DFT results

When an isolated neutral He–Cl atom pair (most stable electronic state found, E = 0 for the dissociated atoms) is calculated with scalar-relativistic CCSD(T) (remark: not checked against measurements), the interaction energy (0.05 Å apart) is 7008.8 eV, the interaction energy (0.07 Å apart) is 4488.0 eV, the interaction energy (0.1 Å apart) is 2682.5 eV, the interaction energy (0.125 Å apart) is 1892.4 eV, the interaction energy (0.15 Å apart) is 1402.4 eV and the interaction energy (0.2 Å apart) is 857.9 eV. We ran RPBE on rescaled r²SCAN geometries on a free-standing 1.28 nm diameter [001] nanowire of MoSi2 (space group I4/mmm) (75 atoms per repeat, as Mo25Si50) (remark: this method missed its lab check on elements' work functions) and found that its work function is 4.17 eV. When a C atom (in C10H9Ru; bonded to H, 2 C and Ru; one of 7 alike) of the adsorbed product of the step RuCp2 → C10H9Ru* + H* (RuCp2 dissociates at a C-H bond of a ring) on bare Ru(0001) surface (coverage 0.99 × 10¹⁴ cm⁻²) is calculated with r²SCAN on r²SCAN+rVV10 geometries (remark: the product may have lower forms; the hole is probably overscreened in this small cell; a charge-transfer final state, so the main line may lie higher), the Bader charge of C (with the core hole, counting its charge) is -1.23 e and the adsorbate's gain of Bader electrons with the core hole (which overstates the charge transfer) is 0.60. When the reaction O-H* + ZrCp(NMe2)3 → O-Zr(C5H5)(NMe2)2* + HNMe2 (first ligand exchange) on amorphous Ta2O5 with 4.7 OH per nm² (1.27 nm² cell) is calculated with r²SCAN+rVV10 (remark: this method missed its lab check on barriers; no saddle was found; one patch of a glass that a learned potential made; the barrier from the intact adsorbed state is unknown), the activation barrier (from the start of the path) is 0.00 eV and the overall barrier (largest rise from any state to a later one, desorption included) is 1.01 eV. When the first transition state in the aqueous cleavage of the Si-O bond of Si(OH)3-OSi(OH)3 (a cluster model of SiO2) by water (helped by ethylenediamine) (3 further explicit waters, etchant at 1 mol/L, associative path; at this point: Si-O forms and H transfer) is calculated with ωB97M-V/SMD//B3LYP-D4, the Si-O Wiberg bond order (bond to the leaving group) is 0.68, the intrinsic atomic orbital charge on the central Si is 1.89 e, the intrinsic atomic orbital charge on the leaving O is -1.03 e and the Si-O Wiberg bond order (forming bond) is 0.29. We ran HSE on a Si dangling bond (backed by three Si) near the interface of Al2O3 on Si(001) (0.9 Å into the Si from interface 1, the upper (001) face of Si against Al2O3) (remark: one site in one model; this method failed its lab check) and found that its transition level above valence band of Si (+1/0) is 0.05 eV, its transition level below conduction band of Si (+1/0) is 1.08 eV, its transition level above valence band of amorphous Al2O3 (+1/0) is 2.24 eV, its transition level below conduction band of amorphous Al2O3 (+1/0) is 3.20 eV, its transition level above valence band of Si (0/-1) is 0.59 eV and its transition level below conduction band of Si (0/-1) is 0.54 eV. We ran LDA on an antiparallel bilayer of PtSe2 sliding from AbC AcB to AbC BaC stacking (under a vertical pressure of 4 GPa, sites lettered from the bottom, anions in capitals) (remark: not checked against measurements) and found that its energy of a shear domain wall (Frenkel-Kontorova model) is 1.442 eV/nm, its energy of a tensile domain wall (Frenkel-Kontorova model) is 2.398 eV/nm and its width of a tensile domain wall (Frenkel-Kontorova model) is 2.92 nm. We ran r²SCAN-D4//ωB97X-D3(BJ) on the gas-phase reaction between MoF6 and SiCl2 yielding the insertion product Mo(SiCl2F)F5 (remark: the same calculation in ωB97M-V missed its lab check on activation energies) and found that its activation enthalpy at 298 K (from separated reactants, singlet path) is 28.3 kJ/mol. When a 2D Ga2S3 monolayer of the α-In2Se3 structure type (subjected to -1% biaxial strain, after structural optimization of a polar input geometry, tetracoordinate metal beneath hexacoordinate metal) is calculated with GGA-PBEsol (remark: not checked against measurements), the lattice constant is 3.551 Å, the thickness between its outer atomic planes is 5.95 Å, the height of the middle anion above the metals' mean is 0.331 Å, the out-of-plane 2D polarization (positive upward) is -13.30 pC/m, the electrostatic potential step (vacuum above minus below) is -1.502 V and the mean in-plane 2D stress (positive if tensile) is -1.54 N/m. We ran HSE on CaPtGe2 (space group Immm, No. 71) (r2SCAN-relaxed structure, a < b < c) and found that its ballistic conductance per area (across the (111) plane) is 0.385 ×10¹⁵ S/m². When Th at the Σ9 (114)[1-10] symmetric tilt grain boundary in fcc Ir (one solute atom per 1.25 nm²) is calculated with r²SCAN (remark: this method missed its lab check), the segregation energy from a substitutional site in bulk Ir (negative if bound) (most stable site) is -3.50 eV. When wurtzite AlN with Ca on 8.33% of the cation sites and Ti on 8.33% of the cation sites (stress-free, one quasi-random Al40Ca4Ti4N48 cell, uniform polarization reversal through the layered hexagonal structure) is calculated with r²SCAN+rVV10 (remark: this method missed its lab check; real films switch at far lower fields), the intrinsic coercive field from the path's steepest slope (forward) is 24.2 MV/cm and the intrinsic coercive field from the path's steepest slope (backward) is 23.0 MV/cm.